First-principles data

Formula; Space group; Theory; Volume [Å³/atom]
monoclinic Ag₃RuCl₆; P2₁/c; r²SCAN+rVV10; 20.8
monoclinic BaAlSn₃; Cm; r2SCAN; 31.3
rhombohedral CuRuO₃; R3c; r2SCAN; 10.2
trigonal ReCoCu₂AuGe; P31m; r2SCAN; 13.8